DFT results

According to r2SCAN+rVV10, Sc2Sr3O6 in I4/mmm ((001)-plane biaxial strain: -1.2%) has an E(ε) − E(0) of 3.397 meV atom⁻¹ and a half-trace of the in-plane stress tensor (compression negative) of -3.097 GPa.